| formula | space group | system | functional | remark | WF [eV] |
|---|---|---|---|---|---|
| tetragonal NiZrGeAs(100) surface | P4/nmm, no. 129 | 5.6-Å-thick slab | HSE | - | 4.53 |
| LaPdSn | Pnma | (001) surface, 15.8 Å film | HSE | - | 3.03 |
| RuZn2Si | - | (10-10) film, about 10 Å thick (on the ordered crystal's own axes) | HSE | - | 4.30 |
| TaNbVW | - | (110) surface slab, thickness t ≈ 11 Å | HSE12s | - | 4.84 |
| SrPtIn | - | (001) film, about 14 Å thick (on the ordered crystal's own axes) | r²SCAN | - | 3.59 |
| ScSb5Se6Te3 | - | substitutional arsenic on the tellurium site (AsTe) (site 3 of 3) in a sheet, 1 out of 9 | r²SCAN | doubtful | 5.04 |
| WReS3Se | - | freestanding sheet | HSE | doubtful | 4.64 |
| tetragonal Hf2MnIr(110) surface | P4/mmm, no. 123 | 6.7-Å-thick slab | r²SCAN | - | 4.11 |
| monoclinic GeSiC(010) surface | Cm, no. 8 | 9.9-Å-thick slab | GGA-PBEsol | - | 4.46 |
| rhombohedral SrNiCu2(10-10) surface | R-3m, no. 166 | 4.7-Å-thick slab | HSE | - | 3.01 |
| cubic Ca8PN4(001) surface | F-43m, no. 216 | 15.7-Å-thick slab | r²SCAN | - | 2.02 |
| monoclinic VMoAs4(010) surface | Cm, no. 8 | 6.5-Å-thick slab | r²SCAN | - | 4.75 |
| tetragonal CaPd2In7(100) surface | I4/mmm, no. 139 | 9.2-Å-thick slab | HSE | - | 4.04 |
| trigonal NiAuSnSb(11-20) surface | P3m1, no. 156 | 10.3-Å-thick slab | r²SCAN | - | 4.63 |
| tetragonal AgCu4(001) surface | P4/nmm, no. 129 | 17.1-Å-thick slab | r²SCAN | doubtful: this method may have relaxed the cell to another structure than the given one | 4.25 |
| tetragonal TiRh2Al3(110) surface | P4/mmm, no. 123 | 4.2-Å-thick slab | r²SCAN | - | 4.53 |
| orthorhombic La3Al2Sn2(010) surface | Immm, no. 71 | 11.4-Å-thick slab | GGA-PBEsol | - | 3.45 |
| rhombohedral Bi2Sb2Te3(11-20) surface | R-3m, no. 166 | 10.9-Å-thick slab | LDA | - | 4.62 |
| In3Se4 | - | freestanding sheet | r2SCAN+rVV10 | doubtful | 5.14 |
| orthorhombic PtAu4Ag(010) surface | Cmc21, no. 36 | 14.8-Å-thick slab | r²SCAN | doubtful: the cells may differ in a second way, such as a distortion that only some of them made, so their differences needn't come from the stated change | 5.04 |
| Ti3Ir2NiIn2Al | - | (010) surface slab, thickness: approx. 13 Å, indexing: ordered cell, substitution: Mg for outermost In | LDA | - | 3.75 |
| InGa2Te4 | I-42m | (101) surface, 16.3 Å film | AM05 | - | 4.89 |
| orthorhombic NbRh5(100) surface | Cmmm, no. 65 | 3.8-Å-thick slab | r²SCAN | - | 4.78 |
| Nb4CrN5 | I4/m | (001) surface, 6.5 Å film | r²SCAN | - | 2.98 |
| CaSc4Ni5 | P4/mmm | (110) surface, 4.5 Å film | HSE | - | 2.95 |
| tetragonal Ti3RhZn2(110) surface | P4mm, no. 99 | 8.8-Å-thick slab | HSE12s+SOC | - | 4.63 |
| trigonal Pd2NiSb6(10-10) surface | P-31m, no. 162 | 11.4-Å-thick slab | r2SCAN+rVV10 | - | 4.74 |
| tetragonal MnNi2Zn(100) surface | I4/mmm, no. 139 | 5.6-Å-thick slab | HSE12s | doubtful | 4.04 |
| monoclinic Hf3BSe3(010) surface | P21/m, no. 11 | 7.1-Å-thick slab | GGA-PBEsol | - | 4.35 |
| hexagonal tin arsenide (SnAs) | P63/mmc, no. 194 | (10-10)-oriented surface, 10.3-Å-thick slab | HISS | - | 5.02 |
| cubic Ca2Rh(111) surface | Fm-3m, no. 225 | 11.8-Å-thick slab | r²SCAN | - | 2.62 |
| hexagonal Ti6ZnAs2(10-10) surface | P-62m, no. 189 | 17.8-Å-thick slab | LDA | - | 4.02 |